LDA on r2SCAN+rVV10 geometries run on wurtzite Al0.67Sc0.33N(0001) film sandwiched between two W(110) electrodes under short-circuit boundary conditions, monodomain layer 8 cation planes thick, lower-fraction cation ordered into zigzag chains, abrupt junctions, bcc W strained to be commensurate with the layer (remark: the same calculation in HSE06 missed its lab check) finished: electron barrier Φe at the interface with negative bound polarization charge = 0.73 eV, EC − EF at the interface that the polarisation points towards = 1.18 eV, hole Schottky barrier height with polarization pointing away from the interface = 2.09 eV, EF − EV at the interface that the polarisation points towards = 1.63 eV
ωB97M-V//ωB97X-D3(BJ) run on gaseous Co(acac)2⁺, cation of: bis(acetylacetonato)cobalt finished: GS spin multiplicity = 5
transition-state theory on PBE0-D3(BJ) on r2SCAN+rVV10 geometries run on normal-density amorphous SiO2 generated by bond switching, one CO2 molecule (remark: not checked against measurements; the glass is a bond-switching model; may hold only below about 10^4 Pa; uncertain by an order of magnitude or more; a real film may be far more permeable) finished: base-10 logarithm of the dilute-gas permeability P in mol/(m s Pa) at 25 °C, median across 5 cells = -29.7
LAK ΔSCF on r2SCAN geometries run on MIM structure with a monoclinic HfO2(010) dielectric, TiN(001) electrodes and 3.7 × 10¹⁴ cm⁻² of excess O, Ti atom (bonded to 5 N at 2.00 to 2.19 Å and 1 F at 2.21 Å; bonded to the added F; in the electrode's outer plane) at F on O's site (2.0 Å into the monoclinic HfO2(010) from the electrode's outer plane) in a stack (remark: atoms' shifts narrowly missed their lab check; one small model of the interface) finished: Ti 2p core-level shift relative to the same atom in the defect-free structure = -0.44 eV
transition-state theory on rev-vdW-DF2//r2SCAN+rVV10 run on H-covered InP(001)-2×2, reaction CH3(g) + H* → CH4(g) (abstraction by a radical) at a surface P atom, one H on each dimer, 1.39 nm² cell (remark: r2SCAN+rVV10 missed its lab check on barriers) finished: common logarithm of the barrier-crossing frequency per free site, in s⁻¹, from the gas at 1 Torr and 400 °C = 4.9, common logarithm of the barrier-crossing frequency per free site, in s⁻¹, from the gas at 1 Torr and 550 °C = 4.9, common logarithm of the barrier-crossing frequency per free site, in s⁻¹, from the gas at 1 Torr and 700 °C = 4.8
DFT-r2SCAN run on 28.1 O atoms per nm² between two MnP-type NiSi(010) crystals, bottom-to-top order, close-packed directions parallel (remark: this method missed its lab check; an idealized interface; the parted faces rebuild; a lower structure may exist) finished: W_sep (weakest cleavage plane) = 0.89 J/m²
r2SCAN + T-matrix and Boltzmann transport run on corundum (Al2O3), selenium dopant on an oxygen site (SeO), defect charge q = 0, orientation-averaged (remark: this method missed its lab check) finished: lattice thermal conductivity at 300 K for a defect concentration of 1 × 10¹⁷ cm⁻³ = 39.5 W/m·K, κL at 300 K with 1 × 10¹⁸ defects/cm³ = 39.3 W/m·K, kL (300 K, defect conc. 1e19 cm⁻³) = 37.5 W/m·K, lattice contribution to the thermal conductivity at 300 K with 1 × 10²⁰ defects per cm³ = 28.0 W/m·K, κ_lat(300 K) at a defect concentration of 1×10²¹ cm⁻³ = 13.7 W/m·K
DFT-r2SCAN run on amorphous In-Zn-O with In:Zn = 2:1, In atom (bonded to 5 O; 3.66 Å from the defect) at interstitial H (charge -1; as H on metal; nearest metals In at 1.8 Å, In at 1.9 Å, Zn at 2.9 Å, In at 3.0 Å and Zn at 3.4 Å) (remark: such values missed their lab check, which had only other elements; a learned potential made the glass; usually not the lowest form at this charge) finished: ¹¹⁵In NMR quadrupolar coupling parameter C_Q = 245 MHz, quadrupole asymmetry parameter η = 0.55
rev-vdW-DF2 run on (NH2 + H)/AlN(10-10) at full coverage (one NH2 atop each surface Al, one H atop each surface N), band of the C-H stretch of CH2 bonded to C and N (the 3rd highest in wavenumber of 3 such; 4 modes per cell) at the reacting site after the step N-H* + Hf(NEtMe)4 → N-Hf(NEtMe)3* + HNEtMe, cell area 0.9 nm² (remark: the product may have lower forms) finished: intensity-weighted band center in the harmonic approximation = 2812 cm-1
LAK + Boltzmann transport with a constant relaxation time run on Heusler ScAg2In, DFT-r2SCAN optimised crystal structure (remark: the same calculation in r2SCAN missed its lab check on Hall coefficients for a constant mean free path; the mean Hall coefficient's sign depends on the scattering that is assumed) finished: low-field ordinary Hall constant at 295 K (positive if hole-like) = -0.800 ×10⁻¹⁰ m³/C
G₀W₀@r2SCAN + r2SCAN relaxation energies run on ceria (CeO2) in Fm-3m, interstitial N (remark: a lower state may be missing; r2SCAN misplaces the host's 4f levels; the host's gap may be too narrow; a doubtful quasiparticle; not converged with the cell's size; not checked against measurements) finished: (1−/1+) transition level above the valence band = 2.43 eV
ωB97M-V//ωB97X-D3(BJ) run on gas-phase reaction WF6 + Si(NH2)4 → W(NH2)F5 + SiF(NH2)3, second reactant: a molecular model of an amino group; surface modeled: silicon nitride (remark: not checked against measurements; part of the path wasn't followed, so the barrier may be higher) finished: ΔH‡(298 K) from separated reactants on the singlet surface = 30.2 kJ/mol
detailed balance with unit sticking on optB88-vdW//rev-vdW-DF2 run on CH3NCH2 adspecies on the Si-terminated (011) surface of IrSi (cell axes b < a < c) (remark: the same calculation in rev-vdW-DF2 missed its lab check on binding energies) finished: log10 of the desorption rate constant in s⁻¹ at 200 °C = 0.7, log10 of the desorption rate constant in s⁻¹ at 300 °C = 3.6, log10 of the desorption rate constant in s⁻¹ at 400 °C = 5.6
harmonic transition-state theory on RPBE//rev-vdW-DF2 run on dissociation of adsorbed CH2NH into CHNH* and H* on Si-terminated TaSi2(10-12) (remark: the surface itself rearranges) finished: log10 of the forward rate constant in s⁻¹ at 200 °C = 4.7, log10 of the forward rate constant in s⁻¹ at 300 °C = 6.1, log10 of the forward rate constant in s⁻¹ at 400 °C = 7.1
r2SCAN+rVV10 run on freestanding ZrO2 membrane with (110) faces and 6 cation layers, derived from the polar oIII polymorph (Pca2_1), polar axis along c, clean surfaces (remark: not checked against measurements) finished: surface energy (mean of both faces) = 1.87 J/m², E − E(bulk monoclinic P21/c) = 756.9 meV per cation, polymorph energy of the bulk from which the slab was cut, measured from the monoclinic (P21/c) bulk = 34.8 meV per cation, absolute vacuum-level difference between the two surfaces = 0.00 eV
HISS run on regular C-C bond with added H near the interface of SiO2 on the polar faces of 4H-SiC (model 4), d = 1.1 Å into 4H-SiC, interface 1: SiO2/Si-face 4H-SiC(0001) (remark: one site in one model; the passivant doesn't stay bonded at the defect; the defect moves or rebonds away from this site; not checked against measurements) finished: Eb(H) at constant q = 0 (vs. free H atom, Eb > 0 means bound) = 1.59 eV, BE w.r.t. free H atom (positive = bound, midgap EF in 4H-SiC) = 1.59 eV
ωB97M-V/SMD//B3LYP-D4 with no outer waters run on [Co(CH2N5)(OH)(H2O)3]⁰(aq), trigonal bipyramidal, quartet, ligand bound by 1 ring N; ligand, in any protonation state: 5-aminotetrazolate finished: Co partial atomic charge (IAO) = 1.37 e, intrinsic atomic orbital charge on the 5-aminotetrazolate ligand = -0.74 e, average IAO charge per water ligand = 0.04 e, partial charge on the hydroxide ligand from intrinsic atomic orbital analysis = -0.76 e, partial charge on the most positive H atom from intrinsic atomic orbital analysis = 0.438 e, spin population on Co = 2.75
LAK on r2SCAN geometries run on amorphous In-Zn-O with In:Zn = 1:1, In atom (bonded to 5 O at 2.06 to 2.24 Å), sample 2, generated by quenching, no defect introduced (remark: such values missed their lab check, which had only other elements; a learned potential made the glass) finished: ¹¹⁵In NMR quadrupolar coupling parameter C_Q = 288 MHz
DFT-r2SCAN run on melt-quenched amorphous InGaZnO4 (quench rate 270 K/ps), O atom (bonded to 2 In, 1 Ga and 1 Zn; 3.66 Å from the defect) at interstitial H (charge -1; as a hydroxyl; nearest metals Ga at 2.5 Å, Ga at 2.6 Å, Zn at 2.6 Å, Ga at 2.8 Å and Zn at 2.9 Å) (remark: not checked against measurements; a learned potential made the glass; it may ionize in a larger cell; metals trap two of the electrons, and in HSE06 such forms are almost never as stable as charge +1; without the cell's charged background, about 0.2 eV higher per unit of positive charge; with the core hole its sign may differ) finished: initial-state O 1s binding energy relative to the average for oxygen in the defect-free film = 0.02 eV, initial-state chemical shift of the O 1s XPS binding energy from the same atom's defect-free value = 0.00 eV
ωB97M-V//PBE0-D3(BJ) run on gas-phase reaction W(CH3)6 → W(CH2)(CH3)4 + CH4 (remark: not checked against measurements; a species has a lower, rearranged form) finished: ΔHr(T = 298 K) = 3.4 kJ/mol
DFT-PBEsol run on otherwise H-terminated Si(001)-2×1, band of the scissor of GeH2 bonded to two Si (one mode per cell) at the reacting site before the step Cl* + H* → HCl(g) (with one atom from each of two neighbouring top atoms that aren't dimerised (GeH-Cl and GeH-H); each site atom also has an outer H), cell area 2.4 nm² finished: harmonic vibrational frequency = 794 cm-1
RPBE//r2SCAN+rVV10 run on initially unpassivated molybdenum (100) surface with nitrogen adsorbed to an areal density of 7.6 atoms/nm², 0.79 nm² surface cell (remark: r2SCAN+rVV10 missed its lab check on level shifts; r2SCAN+rVV10's magnetism here may be an artefact) finished: φ = 3.42 eV, work function shift with respect to the unmodified surface = -0.49 eV
rev-vdW-DF2 run on dissociation of adsorbed SiH3I into SiH3* and I* on Si-terminated CoSi2(111) (remark: not checked against measurements) finished: surface reaction energy ΔE, each adsorbate in its own cell = -1.23 eV
ωB97M-V//ωB97X-D3(BJ) run on gas-phase reaction Al(CH3)3 + SiH3NHSiH3 → Al(N(SiH3)2)(CH3)2 + CH4, second reactant: a molecular model of an imide bridge; surface modeled: silicon nitride (remark: not checked against measurements) finished: ΔHr(T = 298 K) = -115.7 kJ/mol, reaction free energy ΔG at 100 °C and 1 bar = -101.7 kJ/mol, reaction free energy ΔG at 200 °C and 1 bar = -98.3 kJ/mol, reaction free energy ΔG at 300 °C and 1 bar = -94.9 kJ/mol, reaction free energy ΔG at 400 °C and 1 bar = -91.6 kJ/mol